Calculated properties

Q: What does r²SCAN give for AcTaO₄ (space group I4₁/a)?
A: The net moment is 0.00 μB/atom.